DFT results

DFT-r2SCAN predicts that the point defect Na_La in tetragonal lanthanum orthovanadate (1-in-6 replacement) has a net spin magnetic moment per cell of 2.001 Bohr magnetons and a maximum spin magnetic moment on a single atom of 0.241 Bohr magnetons.
DFT-HSE06 predicts that UFe₆Ge₆ (P6/mmm) has a density of states N(E) averaged over approximately EF ± 0.4 eV of 0.307 states/eV per atom, a spin polarisation near the Fermi level of -8.18 % and a maximum spin magnetic moment on a single atom of 2.932 Bohr magnetons.
DFT-PBEsol gives the (001) facet of HfTaGe (P4/nmm) (7.4 Å thick layer) a surface energy per unit area of 2.30 J m⁻².
r2SCAN+rVV10 gives the point defect Ni_Cu (8-fold site) in Ag₅Cu₄ (I4/mmm) (doped with 6.25% nickel) a density of states N(E) averaged over approximately EF ± 0.4 eV of 0.315 states/eV per atom.
r2SCAN+SOC gives the neutral point defect Te_Y (next to 3 Se and 3 Te) in Y₈ZnTe₄Se₃ (R3̄m) (simulation box of 32 atoms) a density of states N(E) averaged over approximately EF ± 0.4 eV of 0.338 states/eV per atom.
DFT-r2SCAN predicts that ordered Ta₀.₇₅Nb₀.₂₅Ni₃ (Immm) has a V/N of 12.0 Å³/atom.
GAM gives the neutral point defect Inᵢ in Na₃AuIn₂ (Fd3̄m) (24-atom supercell, referenced to the pure elements) (remark: doubtful: it includes the strain energy of another functional's geometry) a ΔEf of 1.16 eV.
DFT-r2SCAN gives LaScPd₅PtSi (Cm) a density of states N(E) averaged over approximately EF ± 0.4 eV of 0.364 states/eV per atom.
DFT-HSE06 predicts that the (110) facet of ordered Ta₀.₅Nb₀.₅Mo (P4/mmm) (4.5 Å thick layer) (remark: doubtful: it includes the strain energy of another functional's geometry) has a surface energy per unit area of 2.99 J m⁻².
DFT-HSE06 gives akimotoite (magnesium metasilicate) (R3̄) a computed largest spacing between adjacent energy levels near the Fermi level of 8.137 eV and a computed energy gap between occupied and unoccupied states of 8.137 eV. Measurements on MgSiO3 (enstatite, Pbca) find a band gap of 8.8 eV (300 K, normal-incidence specular reflectance).
DFT-HSE06 gives the neutral point defect v_V in ordered Hf₀.₅Ti₀.₅V₄Si₃ (C2) (simulation box of 32 atoms) a density of states N(E) averaged over approximately EF ± 0.4 eV of 0.510 states/eV per atom.
PET-OMAD-S (machine-learned potential) gives the (110) facet of Sc₅Ir₄Pd (P4/mmm) (8.9 Å thick layer) a surface energy per unit area of 1.80 J m⁻².